Calculated properties

| Crystal | Symmetry | Theory | Result |
|---|---|---|---|
| rhombohedral Zn$_6$GaAl$_{12}$ | #148 | r²SCAN | interband ε2 (0.5 eV) 178; interband ε2 (0.75 eV) 52; interband ε2 (1 eV) 23; interband ε2 (1.25 eV) 15; interband ε2 (1.5 eV) 17; interband ε2 (2 eV) 37 |
| CuAg5 | Cm | r²SCAN | interband ε2 (0.5 eV) 16; interband ε2 (0.75 eV) 4.0; interband ε2 (1 eV) 1.8; interband ε2 (1.25 eV) 1.4; interband ε2 (1.5 eV) 1.7; interband ε2 (2 eV) 2.6 |
| Ti3Co4In | P4/mmm | r²SCAN | interband ε2 (3 eV) 26; interband ε2 (5 eV) 9.2 |
| monoclinic La$_3$Al$_2$Si$_4$ | #12 | r²SCAN | interband ε2 (0.5 eV) 66; interband ε2 (0.75 eV) 45; interband ε2 (1 eV) 36; interband ε2 (1.25 eV) 32; interband ε2 (1.5 eV) 26; interband ε2 (2 eV) 13 |
| tetragonal Y$_4$RhIr$_3$ | #123 | r²SCAN | interband ε2 (0.5 eV) 125; interband ε2 (0.75 eV) 73; interband ε2 (1 eV) 43; interband ε2 (1.25 eV) 27; interband ε2 (1.5 eV) 18; interband ε2 (2 eV) 9.6 |
| monoclinic Y$_4$CTe$_2$S | #10 | r²SCAN | interband ε2 (0.5 eV) 27; interband ε2 (0.75 eV) 8.1; interband ε2 (1 eV) 9.4; interband ε2 (1.25 eV) 7.4; interband ε2 (1.5 eV) 6.0; interband ε2 (2 eV) 7.7 |
| Sr2ScHfAs4 | P2/m | r²SCAN+rVV10 | interband ε2 (3 eV) 5.5; interband ε2 (5 eV) 9.0 |
| orthorhombic CePtAl | #62 | r²SCAN | interband ε2 (0.5 eV) 69; interband ε2 (0.75 eV) 55; interband ε2 (1 eV) 43; interband ε2 (1.25 eV) 36; interband ε2 (1.5 eV) 24; interband ε2 (2 eV) 18 |
| tetragonal Zr$_5$SnGe$_2$ | #140 | r²SCAN | interband ε2 (3 eV) 12; interband ε2 (5 eV) 11 |
| hexagonal YPd$_3$Zn$_2$ | #191 | r²SCAN | interband ε2 (3 eV) 6.9; interband ε2 (5 eV) 5.3 |
| IrGeAs | P21/c | r²SCAN | interband ε2 (3 eV) 15; interband ε2 (5 eV) 16 |
| rhombohedral Sc$_4$RhPt$_2$ | #166 | r²SCAN | interband ε2 (0.5 eV) 19; interband ε2 (0.75 eV) 29; interband ε2 (1 eV) 32; interband ε2 (1.25 eV) 35; interband ε2 (1.5 eV) 25; interband ε2 (2 eV) 13 |